Ti$_{2}$MoB$_{4}$C [R3m]; r²SCAN; E$_{form}$: -0.86 eV/atom
CsSc$_{2}$Sb$_{2}$ [I4/mmm]; r²SCAN+rVV10; E$_{form}$: -0.88 eV/atom
V$_{6}$O$_{7}$ [R$\bar{3}$]; HSE06; magnetic moment: 0.00 μB per atom
ordered Sc$_{0.25}$Al$_{0.75}$N [Amm2]; HSE06; computed band gap: 4.12 eV
BaH$_{2}$S$_{4}$ [P2$_{1}$]; rev-vdW-DF2; volume: 20.6 Å³ per atom
Sc$_{9}$V$_{6}$C$_{14}$ [C2/m]; r²SCAN; magnetic moment: 0.00 μB per atom
LaY$_{2}$Ge$_{2}$Te [Pmmn], (001) facet; r²SCAN; surface energy σ: 0.23 J/m2
K$_{2}$Ba$_{5}$F$_{12}$ [P1]; HSE06; computed direct band gap: 7.90 eV
Zn$_{2}$In$_{2}$Te$_{5}$ [C2]; r²SCAN+rVV10; shear modulus: 18 GPa; elastic modulus (E): 46 GPa
CaHfN$_{2}$ [R$\bar{3}$m]; HSE06; magnetic moment: 0.00 μB per atom
Bi15Te22 [Cm], no spin; r²SCAN+rVV10; E$_{form}$: -0.19 eV/atom
Fe$_{8}$Ga [P$\bar{3}$m1], (0001) facet; r²SCAN; E$_{vac}$ − E$_{F}$: 4.47 eV